m-HfO2, Ir interstitial, charge +2, spin 1/2, about Ci symmetry, nucleus: Hf with 7 O at 2.04 to 2.26 Å, 3.78 Å from the atom with the most spin, mean of 2 alike; PBEsol on HSE06 geometries (remark: hardly checked against measurements for such a metal; the isotropic part lacks core polarization); isotropic ¹⁷⁷Hf hyperfine coupling a -1.92 MHz; axial ¹⁷⁷Hf hyperfine coupling b (A∥ = a + 2b) -0.11 MHz